Calculated properties

compound  system  theory  surface formation energy [J/m^2]
corundum O3V2  (0001) surface plane, 7.1 Å slab  PBEsol  1.9